{"compound": "Ba8ScHf3Ta4O24", "space_group": "P4/mmm", "method": "r2SCAN", "formation energy [eV/atom]": -3.4}
{"compound": "Li6O2Te", "space_group": "P-31m", "method": "HSE06", "formation energy [eV/atom]": -1.6}
{"compound": "Mo₄NbB₅", "space_group": "No. 88", "method": "r2SCAN", "formation energy [eV/atom]": -0.6}
{"compound": "ThZrO4", "space_group": "P21", "method": "r2SCAN", "formation energy [eV/atom]": -3.9}
{"compound": "ZnBeSi₂As₄", "space_group": "No. 82", "method": "HSE06", "formation energy [eV/atom]": -0.3}
{"compound": "ScCuO₃", "space_group": "No. 194", "method": "r²SCAN+U", "formation energy [eV/atom]": -2.2}
{"compound": "CuNiCa₂As₂", "space_group": "No. 187", "method": "BEEF-vdW", "formation energy [eV/atom]": -0.8}
{"compound": "WGeSi", "space_group": "P4/nmm", "method": "r2SCAN", "formation energy [eV/atom]": -0.1}
{"compound": "Ni₁₆Dy₆Si₇", "space_group": "No. 25", "method": "r2SCAN", "formation energy [eV/atom]": -0.6}
{"compound": "Mo₃Nb₂Te₁₀", "space_group": "No. 12", "method": "r²SCAN+D4", "formation energy [eV/atom]": -0.4}
{"compound": "FePtSi", "space_group": "Pnma", "method": "r2SCAN", "formation energy [eV/atom]": -0.4}
{"compound": "ReWSi₄", "space_group": "No. 65", "method": "r2SCAN", "formation energy [eV/atom]": -0.3}
{"compound": "Y2HfO5", "space_group": "P-1", "method": "r2SCAN", "formation energy [eV/atom]": -3.8}
{"compound": "Co₃FeTi₂Ge₂", "space_group": "No. 224", "method": "r2SCAN", "formation energy [eV/atom]": -0.4}
{"compound": "In₈Sc₇CaHTe₁₆", "space_group": "No. 1", "system": "spin-unpolarized", "method": "r²SCAN+rVV10", "formation energy [eV/atom]": -0.9}
{"compound": "TaBa₂As₃", "space_group": "No. 62", "system": "spin-unpolarized", "method": "r²SCAN+rVV10", "formation energy [eV/atom]": -1.1}